crystal, symmetry, theory, formation energy [eV per atom]
CaBi2O6, "P-31m, trigonal", WC, -1.33